Computed values

With LAK on r²SCAN geometries, we obtain for a Ga atom (bonded to 4 O at 1.82 to 1.87 Å) in amorphous InGaZnO4 (a-InGaZnO4) (defect-free quenched configuration #8) (remark: such values missed their lab check; a learned potential made the glass) a ⁷¹Ga quadrupole coupling constant (C_Q) of 13.2 MHz.